Calculated properties

formula	symmetry	case	theory	result
Ba4 Ca1 Te5	I4/mmm, #139	(110) in-plane biaxial strain of +2.4%	DFT-HSE06	computed direct band gap 2.325 eV; strain energy per atom 10.91 meV atom⁻¹; average in-plane normal stress (+ tensile, − compressive) 1.634 GPa
WMoTeSe3	Pm	-	r2SCAN+rVV10	atomic volume 22.0 Å^3/atom